Formula & Space group & Method & Plasma frequency ωp [eV] & vF,rms [×10⁵ m/s] & ρλ [×10⁻¹⁶ Ω m²] & Minimum unscreened plasma frequency [eV] & Plasma frequency along the direction where it is highest [eV] & ρ0λ along the best axis [×10⁻¹⁶ Ω m²] \\
\hline
Fe-Pd-Bi compound Fe₂Pd₈Bi & C2/m & r2SCAN & 3.64 & 3.85 & 17.0 & 3.33 & 4.08 & 14.7 \\
Sr-Ca-Ag-Sn compound Sr₂CaAg₃Sn₄ & P4̄m2 & r2SCAN & 3.96 & 5.99 & 19.8 & 1.34 & 4.76 & 13.8 \\
SrCu6Si2 & P4/mmm & r2SCAN & 5.41 & 7.63 & 13.1 & 4.73 & 5.72 & 11.7 \\
Nb-Co-Rh-Pt compound NbCoRhPt & Pmmm & r2SCAN & 3.45 & 4.55 & 22.9 & 2.50 & 3.85 & 18.2 \\